First-principles data

Within ωB97M-V/C-PCM//B3LYP-D4 with no outer waters, the displacement of one H2O from [Ba(H2O)9]²⁺(aq) by NO3⁻(aq) to form [Ba(NO3)(H2O)8]⁺(aq) (ligand, in any protonation state: nitrate) (remark: the same calculation in ωB97M-V/SMD missed its lab check) is found to have a log10 of the binding constant at 25 °C of 1.0.

Within ωB97M-V/SMD//B3LYP-D4 with 12 explicit outer waters, the binding of H2PO4⁻ to [Cd(H2PO4)(H2O)5]⁺ in water to form [Cd(H2PO4)2(H2O)4] and H2O (ligand, in any protonation state: phosphate) (remark: this method missed its lab check; the method's mean absolute error on like measurements is 2.5 log units) is found to have a log10 of the binding constant at 25 °C of 0.1 and a standard Gibbs energy of reaction at 25 °C of -0.6 kJ/mol.